Mn3Pt (space group I4/mmm, #139) was studied in r²SCAN, where its rigidity modulus equals 71.5 GPa, its elastic modulus (E) equals 180 GPa, its transverse contraction ratio equals 0.26, its mass density equals 10.2 g/cm3, its modulus of hydrostatic compression equals 124 GPa and its universal anisotropy factor AU equals 1.1. When Mn3Pt (Pm-3m) is measured, the bulk modulus is 111 GPa. Within r²SCAN, AlCr6P (space group Pm-3, #200) is found to have a rigidity modulus of 135 GPa, an elastic modulus (E) of 277 GPa, a transverse contraction ratio of 0.03, a mass density of 6.51 g/cm3, a modulus of hydrostatic compression of 98.0 GPa and a universal anisotropy factor AU of 0.03. Within r²SCAN+rVV10, calcium perrhenate (space group P-3m1, #164) is found to have a rigidity modulus of 17.7 GPa, an elastic modulus (E) of 44.1 GPa, a transverse contraction ratio of 0.24, a mass density of 5.29 g/cm3, a modulus of hydrostatic compression of 20.6 GPa and a universal anisotropy factor AU of 7.9. Experiment gives CaRe2O8 (phase not stated) a density of 4.94 g/cm³. Within r²SCAN, MgSnZnZr (space group Pmmm, #47) is found to have a rigidity modulus of 57.8 GPa, an elastic modulus (E) of 142 GPa, a transverse contraction ratio of 0.23, a mass density of 6.36 g/cm3, a modulus of hydrostatic compression of 85.2 GPa and a universal anisotropy factor AU of 0.10. C8H10N2O3 (space group Cc, #9) was studied in r²SCAN+rVV10, where its rigidity modulus equals 4.9 GPa, its elastic modulus (E) equals 12.9 GPa, its transverse contraction ratio equals 0.32, its mass density equals 1.45 g/cm3, its modulus of hydrostatic compression equals 11.2 GPa and its universal anisotropy factor AU equals 4.0. Al4ScV2 (space group I4/mmm, #139) was studied in r²SCAN, where its rigidity modulus equals 88.6 GPa, its elastic modulus (E) equals 209 GPa, its transverse contraction ratio equals 0.18, its mass density equals 3.73 g/cm3, its modulus of hydrostatic compression equals 109 GPa and its universal anisotropy factor AU equals 0.30. Pd8Ga2As (space group C2/m) was studied in r²SCAN, where its rigidity modulus equals 32.7 GPa, its elastic modulus (E) equals 91.6 GPa, its transverse contraction ratio equals 0.40, its mass density equals 10.6 g/cm3, its modulus of hydrostatic compression equals 150 GPa and its universal anisotropy factor AU equals 2.1. Within r²SCAN+rVV10, AgBa7Ga5Se15 (space group P31c, #159) is found to have a rigidity modulus of 15.1 GPa, an elastic modulus (E) of 39.5 GPa, a transverse contraction ratio of 0.31, a mass density of 5.32 g/cm3, a modulus of hydrostatic compression of 34.2 GPa and a universal anisotropy factor AU of 0.46.